Simulation summary

amorphous InGaZnO4 (cooled at 270 K/ps), O atom (bonded to 2 In, 1 Ga and 1 Zn; 3.12 Å from the defect) at interstitial H (charge -1; as a hydroxyl; nearest metals Zn at 2.3 Å, In at 2.5 Å, In at 2.6 Å, In at 2.7 Å and In at 2.9 Å) / r2SCAN meta-GGA (remark: such values missed their lab check; a learned potential made the glass; metals trap two of the electrons, and in HSE06 such forms are almost never as stable as charge +1) / quadrupole coupling C_Q of ¹⁷O: 2.30 MHz / field-gradient asymmetry η: 0.50